Task: estimate the optB88-vdW//r²SCAN+rVV10 result for bis(2,4-dimethylpentadienyl)ruthenium adsorbed on a full inhibitor layer of bis(dimethylamino)dimethylsilane (bound by SiMe2(NMe2)2 + H* → SiC4H12N* + C2H7N; 2.1 per nm²), less one molecule per cell, on OH-terminated amorphous SiO₂ (4.1 OH nm⁻²) (A = 1.45 nm² per cell) (remark: not checked against measurements; one patch of a glass that a learned potential made; the reference layer relaxed to a lower form; the slab has a lower form).
Answer: molecular adsorption energy (negative if bound) -1.08 eV

Task: estimate the optB88-vdW//r²SCAN+rVV10 result for MoCl5 adsorbed on a full inhibitor layer of 2,2,6,6-tetramethyl-3,5-heptanedione (enol) (bound by Hthd + NH2* → C11H19O2* + NH3; 1.7 per nm²) on amorphous Si3N4 with 4.3 NH2 and 4.3 NH per nm² (1.16 nm² cell) (remark: not checked against measurements; its electronic state is in doubt; one patch of a glass that a learned potential made; the slab has a lower form).
Answer: molecular adsorption energy (negative if bound) -0.94 eV

Q: What does HSE06-D3(BJ)//r²SCAN+rVV10 give for MoCl5 adsorbed on a full inhibitor layer of benzenethiol (bound by PhSH + OH* → C6H5S* + H2O; 2.7 per nm²), less one molecule per cell, on OH-terminated amorphous Al₂O₃ (7.2 OH nm⁻²) (A = 1.11 nm² per cell) (remark: not checked against measurements; one patch of a glass that a learned potential made; the slab has a lower form)?
A: The molecular adsorption energy (negative if bound) is -1.86 eV.

Q: What does rev-vdW-DF2//r²SCAN+rVV10 give for 1-octanethiol adsorbed on bare W(110) (1.48 nm² cell) (remark: this method missed its lab check on desorption)?
A: The molecular adsorption energy (negative if bound) is -2.27 eV.

Q: What does rev-vdW-DF2//r²SCAN+rVV10 give for tricarbonyl(trimethylenemethane)ruthenium adsorbed on clean Mo(110) (A = 1.12 nm² per cell) (remark: this method missed its lab check on desorption; the adsorbed molecule has a nearly broken bond)?
A: The molecular adsorption energy (negative if bound) is -5.14 eV.

Q: What does HSE06-D3(BJ)//r²SCAN+rVV10 give for Ge2H6 adsorbed on Ge(100)-(2×1), with one H on each dimer atom (1.28 nm² cell) (remark: not checked against measurements)?
A: The molecular adsorption energy (negative if bound) is -0.57 eV.

Task: estimate the rev-vdW-DF2//r²SCAN+rVV10 result for HfCl4 adsorbed on a full inhibitor layer of pyridine (bound by pyridine → pyridine*; 2.5 per nm²), less one molecule per cell, on clean Ru(0001) (A = 1.57 nm² per cell) (remark: not checked against measurements).
Answer: molecular adsorption energy (negative if bound) -2.67 eV

Q: What does optB88-vdW//r²SCAN+rVV10 give for octylphosphonic acid adsorbed on clean Cu(111) (A = 1.48 nm² per cell) (remark: not checked against measurements; crowded by its periodic images)?
A: The molecular adsorption energy (negative if bound) is -1.69 eV.